Formula; Symmetry; Functional; Conduction-band effective mass [m₀]
AgCuF6; P312, No. 149; DFT-r2SCAN; 2.40
SrNi2V2O8·2H2O; C2/m; r2SCAN+U; 16.00
KAgMoBr6; C2/c; r2SCAN+U+rVV10; 6.60
Ca3Ce2ZrP6; C2/m, No. 12; DFT-r2SCAN; 1.40
CaCuSbTe3; P21/m, No. 11; r2SCAN+rVV10; 0.37
Sr2CdO2Cl2; C2/m, No. 12; DFT-r2SCAN; 0.46
Tl2CdSiTe4; I-42m, No. 121; r2SCAN+rVV10; 0.52
MnV3O8; C2, No. 5; r2SCAN+U; 17.00
NaInNpBr6; P-31c, No. 163; r2SCAN+rVV10; 14.00
Y2Br5; P21/m, No. 11; r2SCAN+rVV10; 1.70
CsZn4SbO7; P63mc, No. 186; DFT-r2SCAN; 0.21
LaSbO4; P21/c, No. 14; DFT-r2SCAN; 0.56
CaTeO4; I41/a, No. 88; DFT-r2SCAN; 0.49
KBiCu2S3; P-1; DFT-r2SCAN; 1.80
CsGaHP3O10; C2, No. 5; DFT-r2SCAN; 0.50
C12H10Na2O6P2; C2/c, No. 15; r2SCAN+rVV10; 7.70